ThUSb2N2 (P4/nmm) was studied in r2SCAN meta-GGA (remark: the magnetic order is undecided), where its total magnetic moment per atom equals 0.32 μB per atom. Eu2NI (R-3m) was studied in r2SCAN meta-GGA, where its total magnetic moment per atom equals 3.50 μB per atom. Within r2SCAN+rVV10, Li2Fe5S8 (P-4) is found to have a total magnetic moment per atom of 0.27 μB per atom. Within r2SCAN meta-GGA, monoclinic K3CuO2I (P21/m) (remark: the magnetic order is undecided) is found to have a total magnetic moment per atom of 0.00 μB per atom. monoclinic Be2CoBO3F3 (Cm) was studied in r2SCAN+U+rVV10, where its total magnetic moment per atom equals 0.00 μB per atom. Within r2SCAN meta-GGA, orthorhombic strontium zinc silicide (Sr2ZnSi3) (Fmmm) is found to have a total magnetic moment per atom of 0.00 μB per atom. Within r2SCAN+rVV10, orthorhombic thallium lanthanum bromide (Tl2LaBr5) (Pnma) is found to have a total magnetic moment per atom of 0.00 μB per atom. cubic potassium cobalt fluoride (K2CoF6) (Fm-3m) was studied in HSE06 hybrid DFT, where its total magnetic moment per atom equals 0.00 μB per atom. Within HSEsol, orthorhombic potassium sodium gallium arsenide (K2NaGaAs2) (Ibam) is found to have a total magnetic moment per atom of 0.00 μB per atom. beta-MgMoO4 (C2/m) was studied in r2SCAN meta-GGA, where its total magnetic moment per atom equals 0.00 μB per atom. Within HSE06 hybrid DFT, orthorhombic LuOF (Pca21) is found to have a total magnetic moment per atom of 0.00 μB per atom. Within r2SCAN+U, orthorhombic potassium cobalt oxide (K3CoO4) (Pnma) is found to have a total magnetic moment per atom of 0.00 μB per atom. Y4Pt3Hg (Pm) was studied in r2SCAN meta-GGA, where its total magnetic moment per atom equals 0.00 μB per atom. InP3 (R-3m) was studied in r2SCAN meta-GGA, where its total magnetic moment per atom equals 0.00 μB per atom. rhombohedral calcium lanthanum hafnium oxide (CaLa2HfO6) (R3) was studied in HSE06 hybrid DFT, where its total magnetic moment per atom equals 0.00 μB per atom. tetragonal cesium thallium oxide (CsTlO2) (I-42d) was studied in r2SCAN+rVV10, where its total magnetic moment per atom equals 0.00 μB per atom. monoclinic BiMoBO6 (P21) was studied in r2SCAN+rVV10, where its total magnetic moment per atom equals 0.00 μB per atom. Within r2SCAN meta-GGA, orthorhombic calcium aluminum arsenide (Ca3AlAs3) (Pnma) is found to have a total magnetic moment per atom of 0.00 μB per atom. tetragonal lutetium palladium nitride (Lu2PdN2) (P4/nmm) was studied in r2SCAN meta-GGA, where its total magnetic moment per atom equals 0.00 μB per atom. Within GGA-PBE, tetragonal silver bismuth chromium oxide (AgBiCr2O8) (I-4) is found to have a total magnetic moment per atom of 0.00 μB per atom. LaAc3Fe4O12 (R-3c) was studied in r2SCAN+U, where its total magnetic moment per atom equals 0.00 μB per atom. LuYCl6 (Amm2) was studied in r2SCAN0, where its total magnetic moment per atom equals 0.00 μB per atom. Within r2SCAN meta-GGA, monoclinic LiPS3 (C2/m) is found to have a total magnetic moment per atom of 0.00 μB per atom. Within r2SCAN+rVV10, hexagonal Si3AsP2 (P-62m) is found to have a total magnetic moment per atom of 0.00 μB per atom.